When the reactant complex of the gas-phase abstraction Rh(C2H4)2(acac) + OH → Rh(CH3C(O)CHC(CH2)O)(C2H4)2 + H2O (doublet; acac: acetylacetonate) is calculated with PW6B95-D3(BJ)//ωB97X-D3(BJ) (remark: not checked against measurements), the ΔH_298 with respect to the isolated reactants is -106.3 kJ/mol.